Relaxed structures from a DFT study of the gas-phase ligand exchange Al(CH3)F2 + Al(CH3)3 → Al(CH3)2F + Al(CH3)2F

They can include metastable forms and fragments. Learned potentials proposed many of the starting structures.

The products' complex (2 Al, 4 C, 2 F and 12 H atoms, singlet), relaxed in ωB97X-D3(BJ):
20
pbc="F F F"
Al -0.573 0.497 -1.173
C 0.394 1.934 -2.045
H 1.312 2.204 -1.496
H -0.221 2.847 -2.126
H 0.694 1.659 -3.071
F -0.615 0.8 0.639
F 0.615 -0.802 -0.64
Al 0.573 -0.499 1.173
C -2.234 -0.336 -1.729
H -3.057 0.396 -1.785
H -2.143 -0.792 -2.73
H -2.548 -1.132 -1.033
C 2.233 0.336 1.727
H 3.057 -0.395 1.785
H 2.142 0.795 2.727
H 2.547 1.13 1.029
C -0.393 -1.935 2.047
H -1.308 -2.21 1.496
H 0.223 -2.845 2.136
H -0.698 -1.654 3.07

The reactants' complex (2 Al, 4 C, 2 F and 12 H atoms, singlet), relaxed in ωB97X-D3(BJ):
20
pbc="F F F"
Al -1.202 -0.212 1.486
C -0.4 1.573 0.854
H -0.254 2.168 -0.066
H 0.398 1.846 1.559
H -1.346 2.003 1.238
F -0.834 -0.322 3.101
F -2.805 -0.29 1.051
Al 0.336 0.067 -0.508
C 2.273 0.195 -0.385
H 2.627 0.132 0.658
H 2.769 -0.614 -0.949
H 2.644 1.147 -0.8
C -0.165 -1.734 0.572
H -1.035 -2.351 0.872
H 0.675 -2.008 1.228
H 0.047 -2.142 -0.433
C -0.758 0.126 -2.117
H -0.633 1.074 -2.668
H -0.507 -0.687 -2.82
H -1.83 0.029 -1.874
